First-principles data

PBE+rVV10L run on WReSe4 (space group Cm, no. 8), two-dimensional crystal, 2-layer finished: density of states within about 0.2 eV of the Fermi energy = 0.399 states/eV per atom
PBEsol run on SnTe (space group R-3m), sheet, 1 layer finished: E_vac − E_CBM = 4.02 eV; vs lab value: SnTe (cubic, Fm-3m): electron affinity 4.5 eV (298 K)
r²SCAN run on YScN2 (space group P4/nmm, no. 129), (100) face, film 8.4 angstroms in thickness finished: ionization potential (IP) = 2.78 eV
PBEsol run on Ti5CN4 (space group C2/m), neutral Ti vacancy (next to 2 C and 4 N), 30-atom cell, from the pure elements finished: energy of formation = 4.87 eV